DFT results

mixed-valence perovskite CsAuCl3 | HSE | calculated least direct gap 1.03 eV | calculated band gap with spin-orbit coupling 0.96 eV | calculated least direct gap with spin-orbit coupling 1.00 eV
Cs2PaS3 [Cmcm, #63] | r2SCAN+rVV10 | electron density of states mass 9.9 m_e | effective density of conduction states at 300 K 7.8e+20 per cm³ | distance to the next conduction band of its spin 0.00 eV | distance to the conduction bottom of the other spin 0.38 eV | hole mass 22 m_e | hole density of states mass 11 m_e
Cs3PaPu3Se8 [R-3m, #166] | r2SCAN+rVV10 | electrons per atom (filled shells, Cs 5p) 6.0 | band centre from the valence band top (filled shells, Cs 5p) -9.58 eV | electrons per atom (filled shells, Pa 6d) 2.4 | electrons per atom (filled shells, Pa 5f) 1.8 | band centre from the valence band top (filled shells, Pa 5f) -1.08 eV | electrons per atom (filled shells, Pu 6d) 2.0
TaNb(PO4)3 [R3c, #161] | r²SCAN | mean electron mass 4.00 electron masses
NaNp2Cl8 [P-1, #2] | r2SCAN+rVV10 | sizes of spin moments (with spin-orbit coupling, Np) 3.09 μB | net spin moment (with spin-orbit coupling) 6.74 μB per formula unit
C12H38CuO14S8 [P-1, #2] | r2SCAN+rVV10 | energy of formation -0.5 eV per atom
Sr2LaPt4Sn3 [P-4m2, #115] | r²SCAN | wavelength (dip in reflectance) 410 nm | reflectance (dip in reflectance) 34 %
Rb2KAcCl6 [P2_1/c, #14] | r2SCAN+rVV10 | band centre from the valence band top (filled shells, Ac 5f) -0.54 eV | electrons per atom (filled shells, Cl 3p) 5.6 | band centre from the valence band top (filled shells, Cl 3p) -0.56 eV
Sc2FeGa3 [P-1, #2] | r²SCAN | mean Bader basin volume (Sc) 11.7 Å³ | mean Bader basin volume (Fe) 17.7 Å³ | mean Bader basin volume (Ga) 20.5 Å³
Ti2FeRu2Rh3B2 [Pbam, #55] | r²SCAN | electrons per atom (filled shells, Rh 4d) 8.2 | band centre from the Fermi level (filled shells, Rh 4d) -3.59 eV | electrons per atom (filled shells, B 2p) 2.5 | band centre from the Fermi level (filled shells, B 2p) -4.72 eV
Tl2Ag2TiS4 [P4_2/mcm, #132] | r2SCAN+rVV10 | nearest neighbours (Ti–S) 2.29 Å | nearest neighbours (Ag–S) 2.53 Å | nearest neighbours (Tl–S) 3.27 Å
CsPbCoCl5 [C2/c, #15] | r2SCAN+U+rVV10 shifted to the HSE06 gap | refractive index at 589 nm (nearly perpendicular to the bc plane) 1.79 | refractive index at 589 nm (at 7° from c) 1.82 | refractive index at 589 nm (along b) 1.83
La4NiO8 [Cmmm, #65] | r2SCAN+U | electron mass (along b) 2.3 m_e | electron mass (along a) 2.9 m_e | electron mass (along c) 14 m_e
ZrAl8C7 [R-3m, #166] | r²SCAN | colour CIELAB (L*) 62 | colour CIELAB (a*) -2 | colour CIELAB (b*) 2 | colour CIELAB (C*) 3
FeNi2Pd6 [P-3] | r²SCAN | mean Bader basin volume (Fe) 11.1 Å³ | mean Bader basin volume (Ni) 10.9 Å³ | mean Bader basin volume (Pd) 15.5 Å³
Li7TaO6 [R3] | r²SCAN | hole mass (in the ab plane) 5.7 m_e | hole mass (along c) 0.93 m_e
SrAgHg2F8 [I-4m2, #119] | r²SCAN | mean electron mass 16.00 electron masses
Li2C2O2N8·4H2O [P-1, #2] | r2SCAN+rVV10 | elastic constant (C44) 14.0 GPa | elastic constant (C55) 21.2 GPa | elastic constant (C66) 16.6 GPa | elastic constant (C14) -2.3 GPa | elastic constant (C15) -3.9 GPa | elastic constant (C16) -9.3 GPa
Ba3In8Sn3 [Immm] | r²SCAN | mean Bader basin volume (Ba) 29.0 Å³ | mean Bader basin volume (In) 30.1 Å³ | mean Bader basin volume (Sn) 32.7 Å³
Zr6OS [R-3, #148] | r²SCAN | mean Bader basin volume (Zr) 21.4 Å³ | mean Bader basin volume (O) 10.3 Å³ | mean Bader basin volume (S) 20.3 Å³
La2TiCuAs2O2 [P-4m2] | r²SCAN | quadrupole coupling size (Ti) 0.664 MHz | highest NQR line (Ti) 0.141 MHz | field gradient Vzz (Cu) 1.50 ×10²¹ V/m² | field gradient's asymmetry (Cu) 0.03 | quadrupole coupling size (Cu) 7.96 MHz | highest NQR line (Cu) 3.98 MHz
Ni9Ga2Sn [P4/mmm, #123] | r²SCAN | elastic constant (C11) 275 GPa | elastic constant (C12) 153 GPa | elastic constant (C13) 161 GPa | elastic constant (C33) 263 GPa | elastic constant (C44) 123 GPa | elastic constant (C66) 122 GPa
BiZnInF6 [P312, #149] | r²SCAN | field gradient Vzz (Bi) 13.6 ×10²¹ V/m² | field gradient's asymmetry (Bi) 0.00 | quadrupole coupling size (Bi) 139 MHz | highest NQR line (Bi) 23.1 MHz | field gradient Vzz (Zn) 0.79 ×10²¹ V/m² | field gradient's asymmetry (Zn) 0.00
RbSbS2 [P-1, #2] | r2SCAN+rVV10 | mean Bader basin volume (Rb) 26.7 Å³ | mean Bader basin volume (Sb) 25.9 Å³ | mean Bader basin volume (S) 32.2 Å³
EuSbO4 [P2_1/c, #14] | r²SCAN | field gradient Vzz (Sb) 5.69 ×10²¹ V/m² | field gradient's asymmetry (Sb) 0.17 | quadrupole coupling size (Sb) 74.7 MHz | highest NQR line (Sb) 22.3 MHz
YFe2I8 [C2/m, #12] | r2SCAN+U+rVV10 | sizes of spin moments (with spin-orbit coupling, Fe) 3.68 μB
ScNi5Si2 [Immm, #71] | r²SCAN | electrons per atom (filled shells, Sc 3d) 1.9 | band centre from the Fermi level (filled shells, Sc 3d) -2.44 eV | electrons per atom (filled shells, Ni 3d) 8.9 | band centre from the Fermi level (filled shells, Ni 3d) -2.35 eV | electrons per atom (filled shells, Si 3p) 3.1 | band centre from the Fermi level (filled shells, Si 3p) -4.47 eV
RbSn(SO4)2 [P-3] | r²SCAN | magnetisation 0.063 T
CaAgAuAl2 [Imm2, #44] | r²SCAN | colour CIELAB (L*) 85 | colour CIELAB (a*) 1 | colour CIELAB (b*) 9 | colour CIELAB (C*) 9
Sr2CoB10 [Pbam, #55] | r²SCAN | states at the Fermi level per eV per atom of its element (Sr 4d) 0.014 | states at the Fermi level per eV per atom of its element (Co 3d) 0.22 | states at the Fermi level per eV per atom of its element (B 2p) 0.007
Mg4InGa2 [R-3m, #166] | r²SCAN | mean Bader basin volume (Mg) 8.1 Å³ | mean Bader basin volume (In) 32.3 Å³ | mean Bader basin volume (Ga) 42.6 Å³
Mg2Cu3In [P63/mmc] | r²SCAN | mean Bader charge (Mg) 1.56 e | mean Bader charge (Cu) -0.80 e | mean Bader charge (In) -0.70 e